[r²SCAN+rVV10] alpha-cristobalite SiO2 (101) surface carrying 4.9 × 10¹⁴ single silanols/cm², band of the C-H stretch of CH2 bonded to C and N (the higher in wavenumber of 2 such; 7 modes per cell) at the reacting site after the step O-H* + Hf(NEt2)4 → O-Hf(NEt2)3* + HNEt2, simulation cell of 1.6 nm² (remark: such values missed their lab check in r2SCAN+rVV10; the product may have lower forms): harmonic wavenumber of the lowest mode in the band = 2952 1/cm, ω_harm (highest mode of the band) = 3039 1/cm